Compound & Space group & Method & Result \\
\hline
TiP$_2$Se$_6$ & Fdd2, No. 43 & r²SCAN+rVV10 & minimum P–Se interatomic distance 2.17 Å; minimum Ti–Se interatomic distance 2.56 Å \\
chromium niobate & Pbcn, No. 60 & r²SCAN+U shifted to the HSE06 gap & RI (long-wavelength limit) 2.38; electronic dielectric constant 5.68; refractive index n (λ = 589 nm) 2.49; Δn (long-wavelength limit) 0.051; Δn at 589 nm 0.067; V$_d$ 17 \\
Pd4AuTe8 & R-3m, No. 166 & r²SCAN+rVV10 & minimum Pd–Te interatomic distance 2.69 Å; minimum Au–Te interatomic distance 2.85 Å \\
K$_2$TlLaF$_8$ (potassium thallium lanthanum fluoride) & P2/m, No. 10 & DFT-HSE06 & computed energy band gap 5.02 eV \\
Eu-Pd-Cu compound EuPd$_2$Cu$_3$ & P6/mmm, No. 191 & DFT-r2SCAN & saturation magnetic polarisation J$_s$ 0.81 T; Fermi-level spin polarization 65 % \\
Na$_4$Au$_2$SbP & Amm2, No. 38 & DFT-HSE06 & computed energy band gap 0.73 eV \\
HgNpSnCl$_6$ (mercury neptunium tin chloride) & P312, No. 149 & r²SCAN+rVV10 & occupied Sn 5s band centre relative to the VBM -5.23 eV; 5p orbital population per Sn atom (occupied states) 1.2; 3p orbital population per Cl atom (occupied states) 5.3; occupied Cl 3p band centre relative to the VBM -3.44 eV \\
CaY$_2$AgAu$_2$In$_3$ & Amm2, No. 38 & DFT-r2SCAN & computed E$_g$ (with SOC) 0.00 eV \\